Calculated properties

1. wurtzite GaN (space group P63mc), interstitial Cr: r²SCAN with HSE06 band edges (remark: a lower state may be missing; less sure for a partly filled d or f shell; an unsure finite-size correction; the host's gap may be too narrow) triple donor level (3+/2+) above Ev 1.63 eV, triple donor level (3+/2+) below Ec 1.58 eV
2. 2H-WSe2 (space group P63/mmc), C on Se's site: r²SCAN+rVV10 with HSE06 band edges acceptor level (0/-) above Ev 0.81 eV, acceptor level (0/-) below Ec 0.70 eV
3. diamond cubic Si (space group Fd-3m), Pt on Si's site, net spin 0 μB at charge +2 and 1 μB at charge +1: DD-r²SCAN double donor level (2+/+) above Ev 0.04 eV, double donor level (2+/+) below Ec 1.11 eV; vs experimental value: Si (Fd-3m): defect level above the valence band = 70 meV (for Pt, double donor, ++/+, approximate), defect level above the valence band = 0.09 eV (single crystal, for Pt, double donor, +/++, substitutional, DLTS)
4. N_Si defect in a free-standing MoSi₂N₄ monolayer: r²SCAN+rVV10 + spin-orbit coupling (remark: an unsure charge correction; such values missed their lab check) double acceptor level (-/2-) above Ev 1.96 eV, double acceptor level (-/2-) below Ec -0.06 eV, vacuum-referenced (-1/-2) charge transition level -3.51 eV